Computed values

Sc₂IrAg [No. 225], (110) facet, 4.6 Å film by DFT-r2SCAN -> average nearest-neighbour interatomic distance 2.652 angstrom, film thickness t from the outermost nuclear positions 2.449 angstrom, shortest interatomic distance 2.581 angstrom
PdRuF₆ [No. 148], (101̄0) facet, 5.8 Å film by DFT-PBEsol -> average nearest-neighbour interatomic distance 1.896 angstrom, film thickness t from the outermost nuclear positions 7.077 angstrom, shortest interatomic distance 1.835 angstrom
MoPt [No. 123], (101) facet, 6.8 Å film by DFT-r2SCAN -> average nearest-neighbour interatomic distance 2.706 angstrom, film thickness t from the outermost nuclear positions 4.444 angstrom, shortest interatomic distance 2.706 angstrom
Ni₃Cu₅In₄ [No. 164], (101̄0) facet, 11.1 Å film by DFT-r2SCAN -> average nearest-neighbour interatomic distance 2.544 angstrom, film thickness t from the outermost nuclear positions 10.51 angstrom, shortest interatomic distance 2.490 angstrom
Zr₆AlN [No. 148], (112̄0) facet, 12.6 Å film by DFT-r2SCAN -> average nearest-neighbour interatomic distance 2.323 angstrom, film thickness t from the outermost nuclear positions 11.57 angstrom, shortest interatomic distance 2.084 angstrom
Sc₄Ir₂Si [No. 166], (101̄1) facet, 15.4 Å film by DFT-r2SCAN -> average nearest-neighbour interatomic distance 2.670 angstrom, film thickness t from the outermost nuclear positions 14.57 angstrom, shortest interatomic distance 2.521 angstrom
Cd4HgSe2Te3 [R3m], (010) surface, 4.5 Å film by DFT-HSE06 -> average nearest-neighbour interatomic distance 2.657 angstrom, film thickness t from the outermost nuclear positions 2.983 angstrom, shortest interatomic distance 2.579 angstrom
Ca₂CrN₃ [No. 2], (100) facet, 9.4 Å film by DFT-HSE06 -> average nearest-neighbour interatomic distance 1.939 angstrom, film thickness t from the outermost nuclear positions 8.098 angstrom, shortest interatomic distance 1.639 angstrom
Nb₂W₅ [No. 166], (0001) facet, 12.9 Å film by DFT-r2SCAN -> average nearest-neighbour interatomic distance 2.658 angstrom, film thickness t from the outermost nuclear positions 11.51 angstrom, shortest interatomic distance 2.513 angstrom
Sc₂Ti₂Ge₂N [No. 139], (100) facet, 4.0 Å film by DFT-r2SCAN -> average nearest-neighbour interatomic distance 2.292 angstrom, film thickness t from the outermost nuclear positions 2.271 angstrom, shortest interatomic distance 2.029 angstrom
CaRhBi [No. 62], (100) facet, 3.6 Å film by DFT-r2SCAN -> average nearest-neighbour interatomic distance 2.640 angstrom, film thickness t from the outermost nuclear positions 2.903 angstrom, shortest interatomic distance 2.604 angstrom
Cs2TeCl4I2 [I4/mmm], (101) surface, 18.8 Å film by DFT-HSE06 -> average nearest-neighbour interatomic distance 2.889 angstrom, film thickness t from the outermost nuclear positions 17.01 angstrom, shortest interatomic distance 2.534 angstrom
AgAl₈ [No. 139], (001) facet, 8.0 Å film by DFT-r2SCAN -> average nearest-neighbour interatomic distance 2.793 angstrom, film thickness t from the outermost nuclear positions 6.170 angstrom, shortest interatomic distance 2.779 angstrom
Nb₄W₅ [No. 139], (100) facet, 19.2 Å film by DFT-r2SCAN -> average nearest-neighbour interatomic distance 2.723 angstrom, film thickness t from the outermost nuclear positions 17.58 angstrom, shortest interatomic distance 2.538 angstrom
SrCrMn₂F₈ [No. 65], (010) facet, 11.1 Å film by DFT-HSE06 (remark: not the ground state) -> average nearest-neighbour interatomic distance 2.088 angstrom, film thickness t from the outermost nuclear positions 10.12 angstrom, shortest interatomic distance 1.982 angstrom
Rh₅Zn [No. 123], (101) facet, 5.2 Å film by DFT-r2SCAN -> average nearest-neighbour interatomic distance 2.568 angstrom, film thickness t from the outermost nuclear positions 4.183 angstrom, shortest interatomic distance 2.546 angstrom
MgSc₆Cu₅ [No. 65], (010) facet, 6.9 Å film by DFT-r2SCAN -> average nearest-neighbour interatomic distance 2.739 angstrom, film thickness t from the outermost nuclear positions 4.782 angstrom, shortest interatomic distance 2.644 angstrom
Pd₅Se₄ [No. 14], (010) facet, 4.6 Å film by DFT-PBEsol -> average nearest-neighbour interatomic distance 2.407 angstrom, film thickness t from the outermost nuclear positions 3.865 angstrom, shortest interatomic distance 2.395 angstrom
Ge₃SiC₄ [No. 8], (010) facet, 16.3 Å film by DFT-PBEsol -> average nearest-neighbour interatomic distance 1.764 angstrom, film thickness t from the outermost nuclear positions 15.66 angstrom, shortest interatomic distance 1.406 angstrom
SrAu₂AgZn₂ [No. 164], (112̄0) facet, 6.7 Å film by DFT-r2SCAN -> average nearest-neighbour interatomic distance 2.723 angstrom, film thickness t from the outermost nuclear positions 4.449 angstrom, shortest interatomic distance 2.556 angstrom
AuIn₂Sn₂Sb [No. 166], (101̄0) facet, 9.2 Å film by DFT-r2SCAN -> average nearest-neighbour interatomic distance 2.818 angstrom, film thickness t from the outermost nuclear positions 10.13 angstrom, shortest interatomic distance 2.725 angstrom
Mo, (001)-cut slab, about 8 Å thick, with Fe for the outermost Mo by DFT-PBEsol -> average nearest-neighbour interatomic distance 2.446 angstrom, thickness excluding van der Waals radii 7.082 angstrom, nearest-neighbour separation between a substitutional atom and the host film 2.237 angstrom
Hg₂Zn₂STe₃ [No. 8], (010) facet, 4.3 Å film by DFT-HSE06 -> average nearest-neighbour interatomic distance 2.486 angstrom, film thickness t from the outermost nuclear positions 3.430 angstrom, shortest interatomic distance 2.268 angstrom
AgBr₃ [No. 166], (112̄0) facet, 4.2 Å film by DFT-r2SCAN -> average nearest-neighbour interatomic distance 2.592 angstrom, film thickness t from the outermost nuclear positions 2.313 angstrom, shortest interatomic distance 2.583 angstrom
Pt₄Ag₅ [No. 139], (100) facet, 8.5 Å film by DFT-r2SCAN -> average nearest-neighbour interatomic distance 2.755 angstrom, film thickness t from the outermost nuclear positions 7.173 angstrom, shortest interatomic distance 2.659 angstrom
B₄PAs₂Sb [No. 160], (112̄0) facet, 3.4 Å film by DFT-r2SCAN -> average nearest-neighbour interatomic distance 1.952 angstrom, film thickness t from the outermost nuclear positions 2.534 angstrom, shortest interatomic distance 1.842 angstrom
α″-Fe₈N, (101) facet, 12.4 Å film by DFT-PBEsol -> average nearest-neighbour interatomic distance 1.996 angstrom, film thickness t from the outermost nuclear positions 10.82 angstrom, shortest interatomic distance 1.801 angstrom
Ta₂V₂CN₃ [No. 156], (112̄0) facet, 6.2 Å film by DFT-r2SCAN -> average nearest-neighbour interatomic distance 1.917 angstrom, film thickness t from the outermost nuclear positions 4.833 angstrom, shortest interatomic distance 1.745 angstrom
BaVRuO₆ [No. 149], (112̄0) facet, 10.2 Å film by DFT-HSE06 (remark: not the ground state) -> average nearest-neighbour interatomic distance 1.859 angstrom, film thickness t from the outermost nuclear positions 10.41 angstrom, shortest interatomic distance 1.597 angstrom
ZrVSb, (100) film, about 8 Å thick (on the ordered crystal's own axes), with As for the outermost Sb by DFT-PBEsol -> average nearest-neighbour interatomic distance 2.663 angstrom, thickness excluding van der Waals radii 6.039 angstrom, nearest-neighbour separation between a substitutional atom and the host film 2.629 angstrom
Fr₂SnI₄ [No. 139], (100) facet, 15.3 Å film by DFT-HSE06 -> average nearest-neighbour interatomic distance 3.337 angstrom, film thickness t from the outermost nuclear positions 12.65 angstrom, shortest interatomic distance 2.973 angstrom
Zr₄MnRh₃ [No. 123], (110) facet, 6.8 Å film by DFT-r2SCAN -> average nearest-neighbour interatomic distance 2.737 angstrom, film thickness t from the outermost nuclear positions 4.815 angstrom, shortest interatomic distance 2.636 angstrom